{"compound": "amorphous oxide with a metal composition of In:Ga:Zn = 1:4:1", "system": "Ga atom (bonded to 5 O; 3.36 Å from the defect) at an O vacancy holding one H (charge +1; as H on metal; the missing O was bonded to 1 In and 2 Ga; nearest metals Ga at 1.7 Å, Ga at 1.9 Å, In at 2.2 Å, Ga at 3.4 Å and In at 3.4 Å)", "method": "r2SCAN meta-GGA", "remark": "not checked against measurements; a learned potential made the glass; without the cell's charged background, about 0.2 eV higher per unit of positive charge; with the core hole its sign may differ", "Ga 1s BE shift (initial state only) vs. mean Ga BE of the defect-free film [eV]": 0.21, "Ga 1s binding energy shift without final-state effects, relative to the same atom in the absence of the defect [eV]": 0.02}
{"compound": "amorphous In-Ga-Zn oxide (In:Ga:Zn = 1:2:1)", "system": "Ga atom (bonded to 4 O; 3.38 Å from the defect) at an O vacancy holding two H (charge 0; as two H on metals; the missing O was bonded to 1 In, 2 Ga and 1 Zn; nearest metals Ga at 1.8 Å, Ga at 2.1 Å, In at 2.1 Å, Zn at 2.6 Å and Zn at 3.6 Å)", "method": "r2SCAN meta-GGA", "remark": "not checked against measurements; a learned potential made the glass; with the core hole its sign may differ", "Ga 1s BE shift (initial state only) vs. mean Ga BE of the defect-free film [eV]": -0.10, "Ga 1s binding energy shift without final-state effects, relative to the same atom in the absence of the defect [eV]": 0.06}
{"compound": "amorphous InGaZnO₄", "system": "Ga atom (bonded to 4 O; 3.76 Å from the defect) at an O vacancy (charge 0; the missing O was bonded to 2 In and 1 Ga; nearest metals In at 1.9 Å, In at 1.9 Å, Ga at 3.0 Å, In at 3.1 Å and Ga at 3.5 Å)", "method": "r2SCAN meta-GGA", "remark": "not checked against measurements; a learned potential made the glass; with the core hole its sign may differ", "Ga 1s BE shift (initial state only) vs. mean Ga BE of the defect-free film [eV]": 0.27, "Ga 1s binding energy shift without final-state effects, relative to the same atom in the absence of the defect [eV]": 0.23}
{"compound": "amorphous In-Ga oxide (In:Ga = 1:2)", "system": "Ga atom (bonded to 5 O; 3.94 Å from the defect) at an O vacancy holding one H (charge +1; as H on metal; the missing O was bonded to 2 In and 1 Ga; nearest metals Ga at 1.9 Å, In at 2.2 Å, In at 2.4 Å, Ga at 3.0 Å and Ga at 3.4 Å)", "method": "r2SCAN meta-GGA", "remark": "not checked against measurements; a learned potential made the glass; without the cell's charged background, about 0.2 eV higher per unit of positive charge; with the core hole its sign may differ", "Ga 1s BE shift (initial state only) vs. mean Ga BE of the defect-free film [eV]": 0.23, "Ga 1s binding energy shift without final-state effects, relative to the same atom in the absence of the defect [eV]": 0.06}
{"compound": "amorphous In-Ga-Zn oxide (In:Ga:Zn = 1:3:2)", "system": "Ga atom (bonded to 4 O; 3.59 Å from the defect) at interstitial H (charge -1; as H on metal; nearest metals Ga at 1.6 Å, Zn at 1.8 Å, Ga at 3.0 Å, Ga at 3.3 Å and Zn at 3.4 Å)", "method": "r2SCAN meta-GGA", "remark": "not checked against measurements; a learned potential made the glass; usually not the lowest form at this charge; without the cell's charged background, about 0.2 eV higher per unit of positive charge; with the core hole its sign may differ", "Ga 1s BE shift (initial state only) vs. mean Ga BE of the defect-free film [eV]": -0.40, "Ga 1s binding energy shift without final-state effects, relative to the same atom in the absence of the defect [eV]": 0.00}
{"compound": "amorphous In-Ga-Zn oxide (In:Ga:Zn = 1:1:4)", "system": "Ga atom (bonded to 4 O; 2.35 Å from the defect) at interstitial H (charge -1; as H on metal; nearest metals In at 1.8 Å, Ga at 2.4 Å, Zn at 2.6 Å, Zn at 2.7 Å and Ga at 3.3 Å)", "method": "r2SCAN meta-GGA", "remark": "not checked against measurements; a learned potential made the glass; usually not the lowest form at this charge; without the cell's charged background, about 0.2 eV higher per unit of positive charge; with the core hole its sign may differ", "Ga 1s BE shift (initial state only) vs. mean Ga BE of the defect-free film [eV]": 0.44, "Ga 1s binding energy shift without final-state effects, relative to the same atom in the absence of the defect [eV]": -0.32}
{"compound": "amorphous Ga₂O₃", "system": "Ga atom (bonded to 5 O; 2.79 Å from the defect) at interstitial H (charge +1; as a hydroxyl; nearest metals Ga at 2.5 Å, Ga at 2.7 Å, Ga at 2.8 Å, Ga at 2.8 Å and Ga at 2.8 Å)", "method": "r2SCAN meta-GGA", "remark": "not checked against measurements; a learned potential made the glass; without the cell's charged background, about 0.2 eV higher per unit of positive charge; with the core hole its sign may differ", "Ga 1s BE shift (initial state only) vs. mean Ga BE of the defect-free film [eV]": 0.05, "Ga 1s binding energy shift without final-state effects, relative to the same atom in the absence of the defect [eV]": 0.22}
{"compound": "amorphous oxide with a metal composition of In:Ga:Zn = 1:3:6", "system": "Ga atom (bonded to 4 O; 3.81 Å from the defect) at an O vacancy (charge 0; the missing O was bonded to 1 Ga and 3 Zn; nearest metals Zn at 1.5 Å, Ga at 1.5 Å, Zn at 2.0 Å, Zn at 2.3 Å and Zn at 3.4 Å)", "method": "r2SCAN meta-GGA", "remark": "not checked against measurements; a learned potential made the glass; with the core hole its sign may differ", "Ga 1s BE shift (initial state only) vs. mean Ga BE of the defect-free film [eV]": 0.03, "Ga 1s binding energy shift without final-state effects, relative to the same atom in the absence of the defect [eV]": 0.07}